DFT results

formula & space group & theory & result & measured \\
\hline
FeAu₄ & I4/mmm & r2SCAN & states at the Fermi level per eV per atom of its element (Fe 3d) 0.93; states at the Fermi level per eV per atom of its element (Au 5d) 0.095 & - \\
TlNiAsO₄ & R3̄ & r2SCAN+U & mean electron effective mass 1.10 electron masses & - \\
La₂BiInO₇ & Imma & r2SCAN & electron density of states mass 0.45 m_e; effective density of conduction states at 300 K 7.5e+18 per cm³; distance to the next conduction band 1.61 eV; hole mass 1.4 m_e; hole density of states mass 1.6 m_e; effective density of valence states at 300 K 5e+19 per cm³ & - \\
RbNa₃WO₅ & C2/m & r2SCAN & electron density of states mass 12 m_e; effective density of conduction states at 300 K 1.1e+21 per cm³; distance to the next conduction band 0.00 eV; hole mass 7.8 m_e; hole density of states mass 8.5 m_e; effective density of valence states at 300 K 6.3e+20 per cm³ & - \\
Pd₇SbTe₂ & I4/mmm & r2SCAN & interband ε2 (0.5 eV) 63; interband ε2 (0.75 eV) 59; interband ε2 (1 eV) 35; interband ε2 (1.25 eV) 18; interband ε2 (1.5 eV) 12; interband ε2 (2 eV) 7.7 & - \\
Cd₃Ga₂Cl₈ & C2/m & r2SCAN+rVV10 & formation energy -1.19 eV per atom & - \\
Bi₃O₂(AsO₄)₂ & P1̄ & r2SCAN & largest spin moment within a sphere 0.71 μB & - \\
Sc₃CoZn & Fmmm & r2SCAN & net magnetic moment 0.00 μB per atom & - \\
KCa4(BO3)3 & Ama2 & r2SCAN shifted to the HSE06 gap & refractive index at long wavelengths 1.71; electronic permittivity 2.91; refractive index at 589 nm 1.72; birefringence at long wavelengths 0.032; birefringence at 589 nm 0.033; Abbe number 63 & - \\
La₃Ni₂Rh₂Si₄ & Immm & r2SCAN & plasma frequency 3.57 eV; rms Fermi velocity 3.77 ×10⁵ m/s; resistivity times mean free path 15.5 ×10⁻¹⁶ Ω m²; lowest plasma frequency 2.30 eV; highest plasma frequency 4.18 eV; resistivity times mean free path along best axis 11.6 ×10⁻¹⁶ Ω m² & - \\
La₃Sn₂Ge₂ & Immm & r2SCAN & nearest neighbours (Ge–Ge) 2.45 Å; nearest neighbours (Sn–Ge) 2.80 Å; nearest neighbours (La–Ge) 3.22 Å & - \\
LaMgIn & P-62m & r2SCAN & mean Bader charge (La) 1.27 e; mean Bader charge (Mg) 1.22 e; mean Bader charge (In) -2.49 e & - \\
Y5TaRu6 & Immm & r2SCAN & states at Fermi level with spin-orbit coupling 0.50 per eV per atom; cohesive energy with spin-orbit coupling 5.73 eV/atom & - \\
thenardite-type silver(I) sulfate & - & r2SCAN & energy above hull 0.0 meV/atom; cohesive energy 3.85 eV/atom; density 5.41 g/cm³ & density 5450 kg/m³ (302 K) \\
K₂Pt(CN)₄I₂ & P2₁/c & r2SCAN & energy above hull 295 meV/atom; cohesive energy 4.81 eV/atom; density 3.65 g/cm³; formation energy with spin-orbit coupling -0.235 eV/atom & - \\
Na₂USe₄ & Cmmm & r2SCAN+rVV10 & mean Bader charge (Na) 0.86 e; mean Bader charge (U) 1.98 e; mean Bader charge (Se) -0.92 e & - \\